HSE06 with spin–orbit coupling run on titanium platinum silicide TiPtSi (space group #216) finished: undoped Seebeck coefficient (900 K) = -237 μV/K
r²SCAN with spin–orbit coupling run on Bi2Ge3Te6 (space group #160) (remark: The undoped crystal's own electrons and holes change the coefficient by 10 μV/K or more up to 10²⁰ per cm³ at 300 K, up to 10²⁰ at 600 K and up to 10²⁰ at 900 K, and the second set's often at heavier doping and lower temperature too. Those values, of which some even have their sign reversed, hang on the overlap, and on giving electrons and holes the same relaxation time. r2SCAN can close a real gap. HSE06 gives these bands no gap) finished: undoped Seebeck coefficient (a, 300 K) = 4 μV/K, undoped Seebeck coefficient (a, 600 K) = -14 μV/K, undoped Seebeck coefficient (a, 900 K) = -16 μV/K, undoped Seebeck coefficient (c, 300 K) = -59 μV/K, undoped Seebeck coefficient (c, 600 K) = -52 μV/K, undoped Seebeck coefficient (c, 900 K) = -43 μV/K